Br8K2Mn3 (space group R-3m)
functional: r²SCAN+U+rVV10
volume: 31.1 Å³ per atom

F6LuRb2Tl (space group P21/c)
functional: HSE
volume: 21.1 Å³ per atom

Ta3B4C (space group R-3m)
functional: GGA-PBE
net magnetic moment: 0.00 μB per atom

Ni3Zn (space group Pm-3m)
functional: r²SCAN
bulk modulus: 193 GPa

MgV2O5 (space group Cmcm)
functional: r²SCAN+U
volume: 12.6 Å³ per atom

Br6K2Sb (space group P21/c)
functional: r²SCAN+rVV10
density: 3.88 g/cm³
energy above competing phases: -8 meV/atom
cohesive energy: 2.72 eV/atom
states at Fermi level: 0.53 per eV per atom

AsCrO4 (space group Imma)
functional: r²SCAN+U
density: 4.13 g/cm³

GaPPt5 (space group P4/mmm)
functional: HSE
computed band gap: 0.00 eV

olivine-type CaCoO4Si
functional: r²SCAN
remark: the magnetic order is undecided
largest atomic moment: 2.59 μB
magnetisation: 0.41 T

As3Be3KMn (space group P4mm)
functional: r²SCAN
formation energy: -0.38 eV per atom

MnO6Os2 (space group R3)
functional: r²SCAN+U
computed least direct gap: 0.83 eV

F6FeMnNi (space group P312)
functional: GGA-PBE
largest atomic moment: 4.05 μB
magnetisation: 0.75 T

AuGaHf (space group F-43m)
functional: GGA-PBE
formation energy: -0.48 eV per atom

CdI2-type MnO2
functional: r²SCAN+U+rVV10
net magnetic moment: 1.00 μB per atom

CrF6Sc (space group R-3)
functional: r²SCAN+U
largest atomic moment: 2.41 μB
magnetisation: 0.00 T
lead of parallel spins over the best other order: 0.0 meV per magnetic atom

P2SSe (space group Ama2)
functional: r²SCAN+D4
volume: 33.1 Å³ per atom

AsNiRh (space group P4/nmm)
functional: GGA-PBE
net magnetic moment: 0.00 μB per atom

NaSrAs (space group P-62m)
functional: r²SCAN
density: 3.80 g/cm³
energy above competing phases: -82 meV/atom
cohesive energy: 2.98 eV/atom

BaSe5Th2 (space group I4/mcm)
functional: HSE06+D3
computed band gap: 1.05 eV

CsNbMoTcS3 (space group P21/m)
functional: r²SCAN+rVV10
net magnetic moment: 0.00 μB per atom

Fe2Ge2La (space group I4/mmm)
functional: r²SCAN
bulk modulus: 98 GPa

BaThS6 (space group Pm-3)
functional: HSE
formation energy: -1.41 eV per atom

MnNbO6Pb2 (space group P1)
functional: PBE+U
density: 8.13 g/cm³

AgNiF4 (space group P21/c)
functional: r²SCAN
remark: the magnetic order is undecided
net magnetic moment: 0.17 μB per atom